Within DFT-r2SCAN, VTa₂NbC₄ (R-3m, No. 166) is found to have an atomic volume of 11 Å³ per atom.
Within PET-OMAD-S (machine-learned potential), TiMo (Pmmn) is found to have an atomic volume of 16 Å³ per atom.
GaAl7Sb7As (Pmm2) was studied in DFT-r2SCAN, where its atomic volume equals 29 Å³ per atom.
VOF₂ (Imm2, No. 44) was studied in rev-vdW-DF2, where its atomic volume equals 12 Å³ per atom.
Within SevenNet-l3i5 (machine-learned potential), Ta₄Hf₃VC₆ (P1, No. 1) is found to have an atomic volume of 13 Å³ per atom.
TaAlF5 (C2/m) was studied in DFT-PBEsol (remark: doubtful: it relaxed to a cell whose proportions differ from the given one's by over 8%), where its atomic volume equals 12 Å³ per atom.
CdSnO₃ (R-3c, No. 167) was studied in DFT-HSE06, where its atomic volume equals 12 Å³ per atom.
WSTe (Pm, No. 6) was studied in rVV10, where its atomic volume equals 23 Å³ per atom.